Mo at the Σ11 [1-10] symmetric tilt grain boundary with (113) boundary plane in fcc Cu, substituting for Cu, 4.72 solute atoms per nm² / LDA + Landauer transport (remark: the same calculation in r2SCAN missed its lab check on pure metals' clean boundaries; what a magnetic solute adds depends strongly on the functional; the functionals differ on the solute's moment; may not be converged; its magnetic state is unsure) / RA_↑ 2.25 fΩ m² / spin-down areal resistance 2.25 fΩ m²
Σ51 (117)[1-10] symmetric tilt grain boundary in CsCl-type RuAl / LDA + Landauer transport (remark: the same calculation in r2SCAN missed its lab check on pure metals' clean boundaries; its magnetic state is unsure) / RA_↑ 1.18 fΩ m² / spin-down areal resistance 1.18 fΩ m²